First-principles data

[rev-vdW-DF2] reaction AlH3(N(CH3)3)* → AlH2(N(CH3)3)* + H* on Al-terminated γ-TiAl(110) precovered with 7.3 Br per nm², supercell area of 1.37 nm² (remark: this method missed its lab check on clean surfaces' barriers; the surface itself rearranges; the layer rearranges into a lower form than its reference; an adsorbed state may be short-lived; it may split as it lands; the layer has a lower arrangement that the search missed; counts from the reactant's rearranged layer; the top may be too high, as its layer is in a higher form than the reactant's; may include a further rebuilding of the surface): Ea from the adsorbed reactant = 0.22 eV
[r2SCAN+rVV10//rev-vdW-DF2] elementary step *CH2OH → *CHOH + *H on the Si/Ti-terminated (131) facet of TiSi2 (C54 structure, a < b < c) (remark: the same calculation in rev-vdW-DF2 missed its lab check): Ea from the adsorbed reactant = 0.97 eV